## clean Ni(111), ordered monolayer of the amine C12H27N (R-NH2 → RNH2*, R = dodecyl), 5.5 molecules per nm², 2 per cell
optB88-vdW on rev-vdW-DF2 geometries results
remark: not checked against measurements; uncertain by about 0.2 μB
Δμ_spin of the ferromagnetic slab (coated − uncoated): -0.2 μB per molecule